{"formula": "Cs3KP2O6F2", "sg": "Pmn21", "xc": "DFT-PBEsol", "mixing energy relative to K₂PO₃F and Cs₂PO₃F in the Pnma structure [meV/atom]": 2.462}